Calculated properties

thermal ALD of iridium films on Ir(111) from [Ir(acac)3] with consecutive NH3 and H2 exposures, doses: 10 Pa for 2 s then 100 Pa for 10 s then 100 Pa for 10 s, with 5 s purges, acac: acetylacetonate / a mean-field microkinetic model on RPBE//rev-vdW-DF2 (worse than guessing on published processes) (remark: this model missed its lab check; the model has no sink for the precursor's carbon, so any that stays limits growth; no growth of Ir; that may be false, as this functional puts deposition too far uphill) / net Ir deposition per ALD cycle at 100 °C 0.00 atoms/nm² / net Ir deposition per ALD cycle at 200 °C 0.00 atoms/nm² / net Ir deposition per ALD cycle at 300 °C 0.00 atoms/nm² / net Ir deposition per ALD cycle at 400 °C 0.00 atoms/nm²